First-principles data

BiO6RhSr2 (C2/m, no. 12) by HSE → calculated band gap 0.95 eV
Ho3P2S (Immm, no. 71) by r²SCAN → phonon-limited resistivity at 300 K along the best direction in r2SCAN 13.78 μΩ cm
LaOPZn (P4/nmm, no. 129) by strained cells' levels (r2SCAN, without spin-orbit coupling) → holes' deformation potential 3.2 eV
Cs2O4Te (Pnma, no. 62) by r2SCAN+rVV10 → net moment 0.00 μB/atom